At the HSE06+D3(BJ) level, a twofold-coordinated O with a dangling bond (bonded to two Hf) near the a-HfO2/monolayer-WS2 interface (1.2 angstroms inside the HfO2 (amorphous) from interface 1) (remark: one site in one model; this method missed its lab check) shows a ΔQ (0/-1) of 4.2 amu^½ Å.